Simulation summary

At the a learned potential, on slabs that it relaxed and DFT didn't level, Li3Cu (space group Fm-3m) (face: (1 0 0)) shows an area-weighted surface energy of the Wulff shape (MLIP-relaxed slabs, no DFT relaxation) of 0.67 J/m^2, a surface area share of the dominant form in the equilibrium morphology (slabs relaxed by ML potential, not DFT) of 36 %, an equilibrium morphology flatness from MLFF-optimised slabs without DFT re-optimisation of 1, an elongation of the equilibrium crystal shape from slabs relaxed with a machine-learned potential rather than DFT of 1, a Wulff shape sphericity (MLIP-relaxed slabs, no DFT relaxation) of 0.99 and a proportion of the equilibrium habit covered by {100} faces, based on MLP-relaxed slabs without DFT re-relaxation of 8 %.
At the a learned potential, on slabs that it relaxed and DFT didn't level, pyrite-type zinc diselenide shows an area-weighted surface energy of the Wulff shape (MLIP-relaxed slabs, no DFT relaxation) of 0.42 J/m^2, a surface area share of the dominant form in the equilibrium morphology (slabs relaxed by ML potential, not DFT) of 69 %, an equilibrium morphology flatness from MLFF-optimised slabs without DFT re-optimisation of 1, an elongation of the equilibrium crystal shape from slabs relaxed with a machine-learned potential rather than DFT of 1 and a Wulff shape sphericity (MLIP-relaxed slabs, no DFT relaxation) of 0.88.
At the a learned potential, on slabs that it relaxed and DFT didn't level, orthorhombic CuGeO3 (space group Pmma) shows an area-weighted surface energy of the Wulff shape (MLIP-relaxed slabs, no DFT relaxation) of 0.57 J/m^2, a surface area share of the dominant form in the equilibrium morphology (slabs relaxed by ML potential, not DFT) of 52 %, an equilibrium morphology flatness from MLFF-optimised slabs without DFT re-optimisation of 2.55, an elongation of the equilibrium crystal shape from slabs relaxed with a machine-learned potential rather than DFT of 1.91 and a Wulff shape sphericity (MLIP-relaxed slabs, no DFT relaxation) of 0.68.
At the a learned potential, on slabs that it relaxed and DFT didn't level, Bi2 Ca3 Ho3 Mn1 (space group P-62m, #189) (face: (0 0 1)) shows an area-weighted surface energy of the Wulff shape (MLIP-relaxed slabs, no DFT relaxation) of 0.82 J/m^2, a surface area share of the dominant form in the equilibrium morphology (slabs relaxed by ML potential, not DFT) of 38 %, an equilibrium morphology flatness from MLFF-optimised slabs without DFT re-optimisation of 1, an elongation of the equilibrium crystal shape from slabs relaxed with a machine-learned potential rather than DFT of 1.15, a Wulff shape sphericity (MLIP-relaxed slabs, no DFT relaxation) of 0.95 and a proportion of the equilibrium habit covered by {001} faces, based on MLP-relaxed slabs without DFT re-relaxation of 7 %.
According to a learned potential, on slabs that it relaxed and DFT didn't, GeTa2O6 (space group C2/c) has an area-weighted surface energy of the Wulff shape (MLIP-relaxed slabs, no DFT relaxation) of 0.86 J/m^2, a surface area share of the dominant form in the equilibrium morphology (slabs relaxed by ML potential, not DFT) of 43 %, an equilibrium morphology flatness from MLFF-optimised slabs without DFT re-optimisation of 1.79, an elongation of the equilibrium crystal shape from slabs relaxed with a machine-learned potential rather than DFT of 1.13 and a Wulff shape sphericity (MLIP-relaxed slabs, no DFT relaxation) of 0.85.
According to a learned potential, on slabs that it relaxed and DFT didn't, dysprosium orthogallate (space group Fddd, #70) has an area-weighted surface energy of the Wulff shape (MLIP-relaxed slabs, no DFT relaxation) of 1.58 J/m^2, a surface area share of the dominant form in the equilibrium morphology (slabs relaxed by ML potential, not DFT) of 16 %, an equilibrium morphology flatness from MLFF-optimised slabs without DFT re-optimisation of 1.09, an elongation of the equilibrium crystal shape from slabs relaxed with a machine-learned potential rather than DFT of 1.01 and a Wulff shape sphericity (MLIP-relaxed slabs, no DFT relaxation) of 0.97.
According to a learned potential, on slabs that it relaxed and DFT didn't, In5As3Te2 (space group P3m1) has an area-weighted surface energy of the Wulff shape (MLIP-relaxed slabs, no DFT relaxation) of 0.42 J/m^2, a surface area share of the dominant form in the equilibrium morphology (slabs relaxed by ML potential, not DFT) of 50 %, an equilibrium morphology flatness from MLFF-optimised slabs without DFT re-optimisation of 2.02, an elongation of the equilibrium crystal shape from slabs relaxed with a machine-learned potential rather than DFT of 1 and a Wulff shape sphericity (MLIP-relaxed slabs, no DFT relaxation) of 0.83.
According to a learned potential, on slabs that it relaxed and DFT didn't, In2 O9 Ti4 (space group P-1, #2) has an area-weighted surface energy of the Wulff shape (MLIP-relaxed slabs, no DFT relaxation) of 0.41 J/m^2, a surface area share of the dominant form in the equilibrium morphology (slabs relaxed by ML potential, not DFT) of 62 %, an equilibrium morphology flatness from MLFF-optimised slabs without DFT re-optimisation of 3.44, an elongation of the equilibrium crystal shape from slabs relaxed with a machine-learned potential rather than DFT of 1.08 and a Wulff shape sphericity (MLIP-relaxed slabs, no DFT relaxation) of 0.68.
According to a learned potential, on slabs that it relaxed and DFT didn't, alpha-lithium ferrite has an area-weighted surface energy of the Wulff shape (MLIP-relaxed slabs, no DFT relaxation) of 1.57 J/m^2, a surface area share of the dominant form in the equilibrium morphology (slabs relaxed by ML potential, not DFT) of 41 %, an equilibrium morphology flatness from MLFF-optimised slabs without DFT re-optimisation of 1, an elongation of the equilibrium crystal shape from slabs relaxed with a machine-learned potential rather than DFT of 1 and a Wulff shape sphericity (MLIP-relaxed slabs, no DFT relaxation) of 0.96.
At the a learned potential, on slabs that it relaxed and DFT didn't level, Ba1 La1 Pt4 (space group F-43m, #216) (face: (1 0 0)) shows an area-weighted surface energy of the Wulff shape (MLIP-relaxed slabs, no DFT relaxation) of 1.44 J/m^2, a surface area share of the dominant form in the equilibrium morphology (slabs relaxed by ML potential, not DFT) of 33 %, an equilibrium morphology flatness from MLFF-optimised slabs without DFT re-optimisation of 1, an elongation of the equilibrium crystal shape from slabs relaxed with a machine-learned potential rather than DFT of 1, a Wulff shape sphericity (MLIP-relaxed slabs, no DFT relaxation) of 0.98 and a proportion of the equilibrium habit covered by {100} faces, based on MLP-relaxed slabs without DFT re-relaxation of 20 %.
According to a learned potential, on slabs that it relaxed and DFT didn't, Na1 P4 Si3 Sn1 (space group C2/m, #12) has an area-weighted surface energy of the Wulff shape (MLIP-relaxed slabs, no DFT relaxation) of 0.36 J/m^2, a surface area share of the dominant form in the equilibrium morphology (slabs relaxed by ML potential, not DFT) of 41 %, an equilibrium morphology flatness from MLFF-optimised slabs without DFT re-optimisation of 1.27, an elongation of the equilibrium crystal shape from slabs relaxed with a machine-learned potential rather than DFT of 2.66 and a Wulff shape sphericity (MLIP-relaxed slabs, no DFT relaxation) of 0.77.
According to a learned potential, on slabs that it relaxed and DFT didn't, Fe1 Ga3 O6 (space group Ia-3, #206) has an area-weighted surface energy of the Wulff shape (MLIP-relaxed slabs, no DFT relaxation) of 1.07 J/m^2, a surface area share of the dominant form in the equilibrium morphology (slabs relaxed by ML potential, not DFT) of 99 %, an equilibrium morphology flatness from MLFF-optimised slabs without DFT re-optimisation of 1, an elongation of the equilibrium crystal shape from slabs relaxed with a machine-learned potential rather than DFT of 1 and a Wulff shape sphericity (MLIP-relaxed slabs, no DFT relaxation) of 0.85.
According to a learned potential, on slabs that it relaxed and DFT didn't, Ir1 K3 Sn12 (space group Fm-3, #202) has an area-weighted surface energy of the Wulff shape (MLIP-relaxed slabs, no DFT relaxation) of 0.20 J/m^2, a surface area share of the dominant form in the equilibrium morphology (slabs relaxed by ML potential, not DFT) of 48 %, an equilibrium morphology flatness from MLFF-optimised slabs without DFT re-optimisation of 1, an elongation of the equilibrium crystal shape from slabs relaxed with a machine-learned potential rather than DFT of 1 and a Wulff shape sphericity (MLIP-relaxed slabs, no DFT relaxation) of 0.95.
According to a learned potential, on slabs that it relaxed and DFT didn't, SrZn4Se5 (space group P213) (face: (2 1 1)) has an area-weighted surface energy of the Wulff shape (MLIP-relaxed slabs, no DFT relaxation) of 0.55 J/m^2, a surface area share of the dominant form in the equilibrium morphology (slabs relaxed by ML potential, not DFT) of 70 %, an equilibrium morphology flatness from MLFF-optimised slabs without DFT re-optimisation of 1, an elongation of the equilibrium crystal shape from slabs relaxed with a machine-learned potential rather than DFT of 1, a Wulff shape sphericity (MLIP-relaxed slabs, no DFT relaxation) of 0.94 and a proportion of the equilibrium habit covered by {211} faces, based on MLP-relaxed slabs without DFT re-relaxation of 0.00 %.
At the a learned potential, on slabs that it relaxed and DFT didn't level, As1 Ge8 Sn1 (space group R-3m, #166) shows an area-weighted surface energy of the Wulff shape (MLIP-relaxed slabs, no DFT relaxation) of 0.59 J/m^2, a surface area share of the dominant form in the equilibrium morphology (slabs relaxed by ML potential, not DFT) of 64 %, an equilibrium morphology flatness from MLFF-optimised slabs without DFT re-optimisation of 3.37, an elongation of the equilibrium crystal shape from slabs relaxed with a machine-learned potential rather than DFT of 1 and a Wulff shape sphericity (MLIP-relaxed slabs, no DFT relaxation) of 0.72.
According to a learned potential, on slabs that it relaxed and DFT didn't, Al1 Ca1 Cl1 O5 Y2 (space group P4/nmm, #129) has an area-weighted surface energy of the Wulff shape (MLIP-relaxed slabs, no DFT relaxation) of 0.40 J/m^2, a surface area share of the dominant form in the equilibrium morphology (slabs relaxed by ML potential, not DFT) of 75 %, an equilibrium morphology flatness from MLFF-optimised slabs without DFT re-optimisation of 6.38, an elongation of the equilibrium crystal shape from slabs relaxed with a machine-learned potential rather than DFT of 1 and a Wulff shape sphericity (MLIP-relaxed slabs, no DFT relaxation) of 0.55.
At the a learned potential, on slabs that it relaxed and DFT didn't level, Ti6C5 (space group C2/m) shows an area-weighted surface energy of the Wulff shape (MLIP-relaxed slabs, no DFT relaxation) of 2.35 J/m^2, a surface area share of the dominant form in the equilibrium morphology (slabs relaxed by ML potential, not DFT) of 63 %, an equilibrium morphology flatness from MLFF-optimised slabs without DFT re-optimisation of 1.01, an elongation of the equilibrium crystal shape from slabs relaxed with a machine-learned potential rather than DFT of 1.01 and a Wulff shape sphericity (MLIP-relaxed slabs, no DFT relaxation) of 0.83.
At the a learned potential, on slabs that it relaxed and DFT didn't level, As2 Cs1 Sc2 (space group I4/mmm, #139) (face: (0 0 1)) shows an area-weighted surface energy of the Wulff shape (MLIP-relaxed slabs, no DFT relaxation) of 0.53 J/m^2, a surface area share of the dominant form in the equilibrium morphology (slabs relaxed by ML potential, not DFT) of 42 %, an equilibrium morphology flatness from MLFF-optimised slabs without DFT re-optimisation of 2.83, an elongation of the equilibrium crystal shape from slabs relaxed with a machine-learned potential rather than DFT of 1, a Wulff shape sphericity (MLIP-relaxed slabs, no DFT relaxation) of 0.78 and a proportion of the equilibrium habit covered by {001} faces, based on MLP-relaxed slabs without DFT re-relaxation of 40 %.
At the a learned potential, on slabs that it relaxed and DFT didn't level, Ba5 Mo3 S11 (space group Aem2, #39) shows an area-weighted surface energy of the Wulff shape (MLIP-relaxed slabs, no DFT relaxation) of 0.36 J/m^2, a surface area share of the dominant form in the equilibrium morphology (slabs relaxed by ML potential, not DFT) of 75 %, an equilibrium morphology flatness from MLFF-optimised slabs without DFT re-optimisation of 5.78, an elongation of the equilibrium crystal shape from slabs relaxed with a machine-learned potential rather than DFT of 1.03 and a Wulff shape sphericity (MLIP-relaxed slabs, no DFT relaxation) of 0.57.
According to a learned potential, on slabs that it relaxed and DFT didn't, Ba3 Br2 Fe2 O5 (space group I2_13, #199) has an area-weighted surface energy of the Wulff shape (MLIP-relaxed slabs, no DFT relaxation) of 0.74 J/m^2, a surface area share of the dominant form in the equilibrium morphology (slabs relaxed by ML potential, not DFT) of 47 %, an equilibrium morphology flatness from MLFF-optimised slabs without DFT re-optimisation of 1, an elongation of the equilibrium crystal shape from slabs relaxed with a machine-learned potential rather than DFT of 1 and a Wulff shape sphericity (MLIP-relaxed slabs, no DFT relaxation) of 0.96.
At the a learned potential, on slabs that it relaxed and DFT didn't level, Br1 P1 Sn1 (space group P4_1, #76) shows an area-weighted surface energy of the Wulff shape (MLIP-relaxed slabs, no DFT relaxation) of 0.23 J/m^2, a surface area share of the dominant form in the equilibrium morphology (slabs relaxed by ML potential, not DFT) of 63 %, an equilibrium morphology flatness from MLFF-optimised slabs without DFT re-optimisation of 1, an elongation of the equilibrium crystal shape from slabs relaxed with a machine-learned potential rather than DFT of 2.27 and a Wulff shape sphericity (MLIP-relaxed slabs, no DFT relaxation) of 0.82.
At the a learned potential, on slabs that it relaxed and DFT didn't level, Cs3 Na2 O18 Ti8 (space group C2/m, #12) shows an area-weighted surface energy of the Wulff shape (MLIP-relaxed slabs, no DFT relaxation) of 0.42 J/m^2, a surface area share of the dominant form in the equilibrium morphology (slabs relaxed by ML potential, not DFT) of 64 %, an equilibrium morphology flatness from MLFF-optimised slabs without DFT re-optimisation of 3.53, an elongation of the equilibrium crystal shape from slabs relaxed with a machine-learned potential rather than DFT of 1.13 and a Wulff shape sphericity (MLIP-relaxed slabs, no DFT relaxation) of 0.69.
At the a learned potential, on slabs that it relaxed and DFT didn't level, tetragonal molybdenum dioxide (face: (0 0 1)) shows an area-weighted surface energy of the Wulff shape (MLIP-relaxed slabs, no DFT relaxation) of 1.61 J/m^2, a surface area share of the dominant form in the equilibrium morphology (slabs relaxed by ML potential, not DFT) of 45 %, an equilibrium morphology flatness from MLFF-optimised slabs without DFT re-optimisation of 1.26, an elongation of the equilibrium crystal shape from slabs relaxed with a machine-learned potential rather than DFT of 1, a Wulff shape sphericity (MLIP-relaxed slabs, no DFT relaxation) of 0.90 and a proportion of the equilibrium habit covered by {001} faces, based on MLP-relaxed slabs without DFT re-relaxation of 0.00 %.
At the a learned potential, on slabs that it relaxed and DFT didn't level, BaBiO3 (space group P-1) shows an area-weighted surface energy of the Wulff shape (MLIP-relaxed slabs, no DFT relaxation) of 0.73 J/m^2, a surface area share of the dominant form in the equilibrium morphology (slabs relaxed by ML potential, not DFT) of 28 %, an equilibrium morphology flatness from MLFF-optimised slabs without DFT re-optimisation of 1.16, an elongation of the equilibrium crystal shape from slabs relaxed with a machine-learned potential rather than DFT of 1.11 and a Wulff shape sphericity (MLIP-relaxed slabs, no DFT relaxation) of 0.92.